Computed values

LaYSe2 in R-3m
functional: r2SCAN+rVV10
remark: metallic, and in good metals electrons carry most of the heat
bulk/shear modulus ratio: 2.23
v_l: 4.56 km s⁻¹
shear wave velocity: 2.42 km s⁻¹
average elastic wave velocity v_m: 2.70 km s⁻¹
Debye temperature θ_D: 272 K
minimum lattice contribution to the thermal conductivity: 0.60 W/mK

Sn₂MgO₅ in Cmcm, No. 63
functional: DFT (r2SCAN)
bulk/shear modulus ratio: 2.28
v_l: 6.65 km s⁻¹
shear wave velocity: 3.50 km s⁻¹
average elastic wave velocity v_m: 3.91 km s⁻¹
Debye temperature θ_D: 495 K
minimum lattice contribution to the thermal conductivity: 1.4 W/mK

Mn₂YLaSi₄ in Pm, No. 6
functional: DFT (r2SCAN)
remark: metallic, and in good metals electrons carry most of the heat
bulk/shear modulus ratio: 1.39
v_l: 5.92 km s⁻¹
shear wave velocity: 3.59 km s⁻¹
average elastic wave velocity v_m: 3.96 km s⁻¹
Debye temperature θ_D: 446 K
minimum lattice contribution to the thermal conductivity: 1.0 W/mK

InRh₄Ca₂Ge₃ in P-4m2, No. 115
functional: DFT (r2SCAN)
remark: metallic, and in good metals electrons carry most of the heat
bulk/shear modulus ratio: 3.49
v_l: 4.77 km s⁻¹
shear wave velocity: 2.17 km s⁻¹
average elastic wave velocity v_m: 2.45 km s⁻¹
Debye temperature θ_D: 275 K
minimum lattice contribution to the thermal conductivity: 0.72 W/mK

Au₂Ba₃Si₄ in C2/m, No. 12
functional: DFT (r2SCAN)
remark: metallic, and in good metals electrons carry most of the heat
bulk/shear modulus ratio: 1.85
v_l: 4.02 km s⁻¹
shear wave velocity: 2.25 km s⁻¹
average elastic wave velocity v_m: 2.51 km s⁻¹
Debye temperature θ_D: 250 K
minimum lattice contribution to the thermal conductivity: 0.53 W/mK

ZnPt₂RhMg₂Y₃ in Amm2, No. 38
functional: DFT (r2SCAN)
remark: metallic, and in good metals electrons carry most of the heat
bulk/shear modulus ratio: 2.88
v_l: 4.17 km s⁻¹
shear wave velocity: 2.03 km s⁻¹
average elastic wave velocity v_m: 2.28 km s⁻¹
Debye temperature θ_D: 249 K
minimum lattice contribution to the thermal conductivity: 0.61 W/mK

NbTi₂Si₆ in C222, No. 21
functional: DFT (r2SCAN)
remark: metallic, and in good metals electrons carry most of the heat
bulk/shear modulus ratio: 1.15
v_l: 8.68 km s⁻¹
shear wave velocity: 5.51 km s⁻¹
average elastic wave velocity v_m: 6.06 km s⁻¹
Debye temperature θ_D: 745 K
minimum lattice contribution to the thermal conductivity: 1.9 W/mK

Y₄BS₃ in Cmmm, No. 65
functional: DFT (r2SCAN)
remark: metallic, and in good metals electrons carry most of the heat
bulk/shear modulus ratio: 1.42
v_l: 6.19 km s⁻¹
shear wave velocity: 3.73 km s⁻¹
average elastic wave velocity v_m: 4.12 km s⁻¹
Debye temperature θ_D: 445 K
minimum lattice contribution to the thermal conductivity: 1.0 W/mK

AgZnPdF6 in C2/c
functional: DFT (r2SCAN)
bulk/shear modulus ratio: 3.41
v_l: 3.73 km s⁻¹
shear wave velocity: 1.71 km s⁻¹
average elastic wave velocity v_m: 1.93 km s⁻¹
Debye temperature θ_D: 238 K
minimum lattice contribution to the thermal conductivity: 0.68 W/mK

Ni₂Ca₃Ge₄ in C2/m, No. 12
functional: DFT (r2SCAN)
remark: metallic, and in good metals electrons carry most of the heat
bulk/shear modulus ratio: 1.69
v_l: 4.97 km s⁻¹
shear wave velocity: 2.86 km s⁻¹
average elastic wave velocity v_m: 3.18 km s⁻¹
Debye temperature θ_D: 351 K
minimum lattice contribution to the thermal conductivity: 0.82 W/mK

tellurium trioxide in Pnna, No. 52
functional: DFT (r2SCAN)
bulk/shear modulus ratio: 1.82
v_l: 5.18 km s⁻¹
shear wave velocity: 2.92 km s⁻¹
average elastic wave velocity v_m: 3.24 km s⁻¹
Debye temperature θ_D: 411 K
minimum lattice contribution to the thermal conductivity: 1.1 W/mK

ZrMnSr₂O₆ in Fm-3m, No. 225
functional: r2SCAN+U
bulk/shear modulus ratio: 1.63
v_l: 7.64 km s⁻¹
shear wave velocity: 4.44 km s⁻¹
average elastic wave velocity v_m: 4.93 km s⁻¹
Debye temperature θ_D: 634 K
minimum lattice contribution to the thermal conductivity: 1.7 W/mK